Computed values

[r2SCAN+rVV10 and HSE06] C6H4Cl2N2NiO (P2/c): highest polar longitudinal frequency = 3227 cm-1
[r²SCAN] anticotunnite Li2S: highest polar longitudinal frequency = 499 cm-1
[r²SCAN] SrBeF4 (strontium beryllium fluoride) (P21/c, No. 14): highest polar longitudinal frequency = 956 cm-1
[r²SCAN] La3YSc4O12 (lanthanum yttrium scandium oxide) (Pm, No. 6): highest polar longitudinal frequency = 669 cm-1
[r²SCAN] NZP-type CdZr4(PO4)6: highest polar longitudinal frequency = 1266 cm-1
[r²SCAN] huntite-type TmAl3(BO3)4: highest polar longitudinal frequency = 1467 cm-1
[r²SCAN] Ba3GeO5 (P-43m, No. 215): highest polar longitudinal frequency = 742 cm-1
[r²SCAN] Zn3Al2S6 (R3): highest polar longitudinal frequency = 482 cm-1
[r²SCAN] zincblende GaN (F-43m, No. 216): highest polar longitudinal frequency = 734 cm-1; vs expt.: zone-centre LO phonon 741 cm⁻¹ (zincblende, 300 K, Raman scattering)
[r²SCAN] Ba3HfSn2O9 (P-3m1): highest polar longitudinal frequency = 739 cm-1
[r2SCAN and r2SCAN+rVV10] GaPTeSe3 (P1): highest polar longitudinal frequency = 420 cm-1
[r²SCAN] RbBiF6 (rubidium bismuth fluoride) (R-3, No. 148): highest polar longitudinal frequency = 582 cm-1
[r²SCAN] InAlO3 (indium aluminum oxide) (Pnma, No. 62): highest polar longitudinal frequency = 759 cm-1
[r²SCAN] DyCuOSe (P4/nmm, No. 129): highest polar longitudinal frequency = 574 cm-1
[r2SCAN+U and HSE06] BaCe2O4 (Pnma): highest polar longitudinal frequency = 555 cm-1
[r2SCAN and r2SCAN+rVV10] Ba3BiO3Cl3 (Pnma, No. 62): highest polar longitudinal frequency = 616 cm-1
[r2SCAN+U and HSE06] RbMnZrF7 (rubidium manganese zirconium fluoride) (Cmcm, No. 63) (remark: has imaginary modes): highest polar longitudinal frequency = 601 cm-1
[r2SCAN+U and HSE06] Fe(SeO3)F (P21/c, No. 14): highest polar longitudinal frequency = 862 cm-1
[r2SCAN and r2SCAN+rVV10] tetragonal CsAuI3 perovskite (I4/mmm): highest polar longitudinal frequency = 193 cm-1
[r2SCAN+U and HSE06] double perovskite LiLa2MoO6: highest polar longitudinal frequency = 700 cm-1
[r²SCAN] TlScMo2O8 (thallium scandium molybdenum oxide) (P-3m1, No. 164): highest polar longitudinal frequency = 972 cm-1
[r2SCAN and r2SCAN+rVV10] ScSb3S6 (P21/m, No. 11): highest polar longitudinal frequency = 369 cm-1
[r²SCAN] FeAsS (P21/c, No. 14): highest polar longitudinal frequency = 484 cm-1
[r²SCAN] CdAl4As4Se (R3m): highest polar longitudinal frequency = 398 cm-1
[r²SCAN] SrAu2P4 (strontium gold phosphide) (Fddd, No. 70): highest polar longitudinal frequency = 420 cm-1
[r2SCAN+U and HSE06] CaZn2MnF8 (I-4): highest polar longitudinal frequency = 523 cm-1
[r²SCAN] B-Ta2O5: highest polar longitudinal frequency = 986 cm-1
[r2SCAN and HSE06] Na3Gd(CO3)3 (Ama2, No. 40): highest polar longitudinal frequency = 1607 cm-1
[PBEsol+U] SrV4O9 (strontium vanadium oxide) (P4/n, No. 85): highest polar longitudinal frequency = 1061 cm-1
[r2SCAN and r2SCAN+rVV10] Mg3HgSe4 (magnesium mercury selenide) (P-43m, No. 215): highest polar longitudinal frequency = 329 cm-1
[r2SCAN+U and HSE06] RbVF4·2H2O (C2/c, No. 15): highest polar longitudinal frequency = 3350 cm-1
[r2SCAN and r2SCAN+rVV10] Sr2Mg2As3 (strontium magnesium arsenide) (C2/m, No. 12): highest polar longitudinal frequency = 316 cm-1